Calculated properties

a model fitted to full electron-phonon transport (PBEsol, on bands fitted to HSE06's) gives calcite lutetium orthoborate a best power factor with electrons, as a mean over directions, by a model fitted to full matrix elements of 2.1 μW/(cm K²). r2SCAN predicts that the (001) surface plane of Zr2SrBaO6 [P4/mmm] has a surface energy of 1.14 J/m2.